Task: estimate the r²SCAN+rVV10 result for tetragonal Ba5GaI4 in No. 87.
Answer: density 4.91 g/cm^3, E_compound − E_competing phases 2 meV/atom, energy of cohesion 3.41 eV atom⁻¹ and DOS at EF 0.34 per eV per atom

Q: What does r²SCAN give for the (110) surface of Hg2CdTe2S in Cmc21?
A: The E_surf is 0.16 J/m^2.

Task: estimate the the study of a defect in DD-RSH-CAM (with r²SCAN+rVV10's lattice and size correction) result for Pd at an interstitial site (Pd_{i}) in hexagonal gallium(II) sulfide.
Answer: donor ionisation energy EC − ED calculated with DD-RSH-CAM 2.08 eV and DD-RSH-CAM energy separation between the deepest defect level and the nearer of the VBM and CBM 0.68 eV

Task: estimate the r²SCAN result for the (10-1) surface of RbZn4(BO3)3 in P2/c (remark: perhaps lowered by a distortion).
Answer: E_surf 0.64 J/m^2

Task: estimate the r²SCAN result for orthorhombic HoCuS2 in No. 62.
Answer: shear modulus of elasticity 34 GPa and Young's modulus (Y) 88 GPa

Q: What does r²SCAN+rVV10, averaged at 300 K give for Mg3TeO6 in R-3?
A: The mean hole effective mass mh* is 6.41 m_e.

Task: estimate the RPBE result for tetragonal NaSr2 in No. 139 (remark: −2.11 eV on another face).
Answer: OH adsorption energy (RPBE) -1.88 eV

Q: What does r²SCAN+rVV10 give for hexagonal GdHI2 in No. 194?
A: The volume is 27.0 Å³/atom.

Task: estimate the r²SCAN result for TlSmW2O8 in C2/c.
Answer: electronic part of the relative permittivity at the r²SCAN level 4.66

Q: What does r²SCAN give for the (113) tetragonal FeNi9Ga2 surface in No. 123?
A: The E_vac − EF is 4.85 eV.

Q: What does RPA, on RPBE's structures give for the (10-10) hexagonal Au2CdBi surface in No. 187 (sites: 1)?
A: The adsorption energy ΔE_ads of H at the random-phase approximation (RPA) level is 0.38 eV.

Task: estimate the r²SCAN result for antiperovskite Mn3RhN.
Answer: computed bandgap 0.00 eV

Q: What does r²SCAN give for Y5Sb4S in I4/m?
A: The volume is 28.2 Å³/atom.

Task: estimate the HSE06 result for tetragonal Ag2MgSiTe4 in No. 121.
Answer: computed smallest valence-to-conduction band separation at the same k-point 1.42 eV

Task: estimate the PBEsol result for rhombohedral GaAlSb2 in No. 160.
Answer: volume 28.9 Å³/atom

Q: What does r²SCAN give for tetragonal NbO(AsO4) in No. 85?
A: The shear modulus of elasticity is 54 GPa and the Young's modulus (Y) is 124 GPa.

Task: estimate the r²SCAN result for ScMg2Cu in Cmcm.
Answer: net spin moment 0.00 μ_B/atom

Task: estimate the r²SCAN result for tetragonal Y2Pt4AlSi3 in No. 115.
Answer: volume 17.4 Å³/atom

Task: estimate the r²SCAN result for the (130) monoclinic NaCu7Ga8O16 surface in No. 12.
Answer: E_surf 0.92 J/m^2

Task: estimate the r²SCAN+rVV10 result for monoclinic Sr8Mn15AgSb16 in No. 8.
Answer: net spin moment 0.12 μ_B/atom

Q: What does r²SCAN give for triclinic Hf7N8 in No. 2?
A: The E_surf for the lowest-energy termination of the most easily formed face in the N-rich limit is 1.57 J/m^2 and the work function Φ for the most stable facet and termination at the N-rich limit is 2.19 eV.

Task: estimate the r²SCAN result for the (001) surface of NiZr3N3 in P4/mmm (no spin).
Answer: E_surf 1.49 J/m^2

Task: estimate the r²SCAN+rVV10 result for the (100) cubic In4Sb3As surface in No. 215.
Answer: E_surf 0.68 J/m^2

Q: What does r²SCAN give for trigonal Zr3TiAs4 in No. 156?
A: The density is 6.55 g/cm^3, the E_compound − E_competing phases is 7 meV/atom, the energy of cohesion is 5.41 eV atom⁻¹ and the DOS at EF is 0.38 per eV per atom.

Task: estimate the r²SCAN result for the (112) surface of Cr5Si3 in I4/mcm.
Answer: E_surf 1.93 J/m^2

Task: estimate the r²SCAN result for tetragonal TaZn2Ga in No. 123.
Answer: ΔEf -0.19 eV atom⁻¹

Q: What does r²SCAN+rVV10 give for rhombohedral Sc2SnS in No. 166?
A: The net spin moment is 0.00 μ_B/atom.

Task: estimate the HSE06 result for monoclinic Cu2ZnGeSeS3 in No. 8.
Answer: computed bandgap 1.39 eV

Task: estimate the r²SCAN+rVV10 result for the (121) orthorhombic perovskite NaPaO3 surface.
Answer: valence band maximum below the vacuum level 5.80 eV

Q: What does r²SCAN give for triclinic AgCd15Be8O24 in No. 1?
A: The density is 6.47 g/cm^3, the E_compound − E_competing phases is 95 meV/atom and the energy of cohesion is 4.14 eV atom⁻¹.

Task: estimate the r²SCAN result for antiperovskite manganese copper nitride (remark: the magnetic order is undecided).
Answer: maximum local magnetic moment 3.18 μ_B, Js 2.04 T, absolute spin polarisation at the Fermi level 6 % and ferromagnetic stabilization energy relative to the lowest competing magnetic order 2 meV per magnetic atom
In the lab, Mn3CuN (tetragonal, P4/mmm) shows an ordered moment of 2.85 μB (for Mn, Mn I and II sites, approximate).

Q: What does r²SCAN give for the (21-30) AlB2-type yttrium disilicide surface?
A: The E_surf is 0.64 J/m^2.